Mn2HF3 in P2_1/c
functional: DFT (r2SCAN)
ΔE_f: -2.13 eV atom⁻¹

Li2WMo3N6 in P63/mcm
functional: DFT (r2SCAN)
ΔE_f: -0.74 eV atom⁻¹